DFT results

RuAl(110)–TaSi₂(101̄1) interface; r²SCAN+rVV10; interface spacing: 1.74 Å
RuAl(110)–LiF(001) interface; r²SCAN+rVV10; interface spacing: 2.73 Å
Sn(100)–Y₂SiO₅(001) interface; r²SCAN+rVV10; interface spacing: 2.40 Å
NiAl(110)–CaWO₄(112) interface; r²SCAN+rVV10; interface spacing: 1.66 Å
Ni(111) on ZnO(11−20) (wurtzite structure); r²SCAN+rVV10; interface spacing: 1.89 Å
Zr(0001)–LaScO₃(100) interface; r²SCAN+rVV10; interface spacing: 1.38 Å
CuPd(110) on CaF2(110) (fluorite structure); r²SCAN+rVV10; interface spacing: 2.40 Å
Ru(0001)–GaN(101̄0) interface; r²SCAN+rVV10; interface spacing: 2.01 Å